Simulation summary

formula; case; method; remark; result
CO adsorbed on CHC-precovered Rh(111) with 4.0 CHC per nm²; A = 1.01 nm²; rev-vdW-DF2; the surface itself rearranges; "shortest interfacial C–Rh bond, adsorbate C to surface Rh 2.10 angstrom; d_C–O of the adsorbed species 1.19 angstrom"
Al(C2H5)3Cl adsorbed on RhAl(110) exposing both Al and Rh atoms; -; rev-vdW-DF2; -; "shortest interfacial C–Rh bond, adsorbate C to surface Rh 2.21 angstrom; shortest interfacial Cl–Rh bond, adsorbate Cl to surface Rh 2.60 angstrom; longest aluminum-carbon bond length in the adsorbate 2.46 angstrom; longest carbon-carbon bond length in the adsorbate 1.54 angstrom; d_Al–Cl of the adsorbed species 2.25 angstrom"